Calculated properties

Calculations on a neutral Cd-on-Hg antisite (site 4 of 6) in CdHg6Te7 (space group P1) (28-atom cell, from the pure elements) with AM05 (remark: doubtful: it includes the strain energy of another functional's geometry) yield an energy of formation of -0.24 eV.